First-principles data

MgFe2Ge2 (No. 139) / r2SCAN / shear modulus: 32 GPa / Young's modulus of elasticity: 86.4 GPa
T2-phase Nb5GeB2 / r2SCAN / calculated density: 8.04 g/cm3 / E_hull (compound itself excluded from the hull): -37 meV atom⁻¹ / cohesive energy per atom: 6.73 eV/atom / electronic DOS g(EF): 0.37 per eV per atom
Cs2MnV2O6Br2 (No. 35) / r²SCAN+U fit to orders, Monte Carlo / Néel temperature TN from a fit to the energies of magnetic orderings: 33 K
CsAlCr2Se4 (No. 22) / PBE / E_f: -0.70 eV/atom
LiSc2NbC2 (P63/mmc) / r2SCAN / average volume per atom: 16.1 Å³ per atom
CsTaF6 (No. 132) / HSE06 / computed bandgap energy: 8.67 eV
Mn2SbTe (Pnma) / r2SCAN / highest magnetic moment on any atom: 4.13 μB / magnetisation μ0M: 0.00 T / magnitude of the spin polarization at the Fermi level: 0.0 % / FM stabilisation energy against the most favourable competing order: -10 meV per magnetic atom
Sr3CoFeO7 (No. 107) / r2SCAN (remark: the magnetic order is undecided) / highest magnetic moment on any atom: 2.90 μB / magnetisation μ0M: 0.47 T / magnitude of the spin polarization at the Fermi level: 38 % / FM stabilisation energy against the most favourable competing order: 1 meV per magnetic atom
TaWN (No. 129) / r2SCAN / net magnetic moment μ: 0.00 μ_B/atom
AgRe2O8 (No. 2) / r2SCAN (remark: the magnetic order is undecided) / net magnetic moment μ: 0.09 μ_B/atom
KLaTe2 (No. 194) / PBE / computed bandgap energy: 1.70 eV
Cs2V4O11 (No. 5) / r²SCAN+rVV10 / E_f: -2.50 eV/atom
MgOsGe2 (Cmcm) / r2SCAN / average volume per atom: 15.9 Å³ per atom
Cu3TeS3I (No. 160) / HSE06 / computed direct gap Eg^dir: 1.71 eV
Cs2NiAs2 (No. 63) / r²SCAN with spin-orbit coupling / valence-band-edge spin splitting calculated with r²SCAN: 0.000 meV / Rashba parameter at the VBM (r2SCAN): 0.00 eV Å / CB-edge spin splitting Δc from r2SCAN: 0.000 meV / CBM Rashba splitting parameter calculated with r²SCAN: 0.00 eV Å / valley splitting energy at the top of the valence band with the r2SCAN meta-GGA: 0.000 meV
AgInOCl2 (No. 59) / HSE06 / computed direct gap Eg^dir: 2.61 eV
hexagonal GeSb4Te7 (P-3m1) / HSE06 / computed bandgap energy: 0.27 eV [measured: GeSb4Te7 (amorphous): optical gap 0.5 eV (film, optical transmission)]
IrSiS (P21/c) / r²SCAN+rVV10 / average volume per atom: 15.8 Å³ per atom
BaNb2O6 (Pbam) / r2SCAN / E_f: -3.12 eV/atom
Cs10Fe2O3Te5 (No. 164) / r²SCAN+rVV10 / net magnetic moment μ: 0.00 μ_B/atom
LiBe2AlS4 (Pmn21) / r2SCAN / E_f: -1.30 eV/atom
ordered Hf0.5Zr0.5O2 (No. 6) / DD-r²SCANH with spin-orbit coupling / difference between the lowest direct and fundamental band gaps (E_dir − Eg) in DD-r2SCANH: 0.27 eV
TaSiICl7 (No. 6) / r²SCAN+rVV10 / average volume per atom: 28.4 Å³ per atom
Mn2Hg15S3 (No. 12) / r²SCAN+rVV10 / net magnetic moment μ: 0.00 μ_B/atom
RbVF3 (P63/mmc) / r²SCAN+U / highest magnetic moment on any atom: 2.20 μB / magnetisation μ0M: 0.00 T / FM stabilisation energy against the most favourable competing order: -131.9 meV per magnetic atom
LaCrO3 (No. 62) / PBEsol+DMFT at 600 K / relative DMFT spectral weight of the magnetic ions at the poorer gap edge (taken as 0 for no gap or a gap set by a wide band): 74 %
HfAuGa (No. 216) / HSE06 / E_f: -0.56 eV/atom
Cu2Pt3O8 (No. 12) / r2SCAN / highest magnetic moment on any atom: 0.54 μB / magnetisation μ0M: 0.16 T / magnitude of the spin polarization at the Fermi level: 100 % / FM stabilisation energy against the most favourable competing order: 5 meV per magnetic atom
Sm3Tl5 (Cmcm) / PBEsol (remark: 4f moments left out) / net magnetic moment μ: 0.00 μ_B/atom
SrRu2As2 (No. 139) / HSEsol / net magnetic moment μ: 0.00 μ_B/atom
NaCaBi (No. 129) / r²SCAN+rVV10 / calculated density: 4.97 g/cm3 / E_hull (compound itself excluded from the hull): 15 meV atom⁻¹ / cohesive energy per atom: 2.79 eV/atom
Li6MgZrO6 (R3) / HSE06 / computed direct gap Eg^dir: 6.93 eV